Calculated properties

* a-InGaZnO4 at a low density of 4.75 g/cm³, Zn atom (with a share of the trapped electrons; neighbours O at 1.93, 1.94 and 2.03 Å; nearest metal In at 2.64 Å; 1.99 Å from the defect) at an O vacancy holding one H (charge -1; as H on metal; the missing O was bonded to 1 In, 1 Ga and 1 Zn; nearest metals In at 2.0 Å, Zn at 2.0 Å, Ga at 2.0 Å, Ga at 3.0 Å and Zn at 3.7 Å): r²SCAN ΔSCF (remark: not checked against measurements; a learned potential made the glass; it may ionize in a larger cell; metals trap two of the electrons, and in HSE06 such forms are almost never as stable as charge +1; without the cell's charged background, about 0.2 eV higher per unit of positive charge) Zn 2p binding energy relative to the average for zinc in the defect-free film -0.87 eV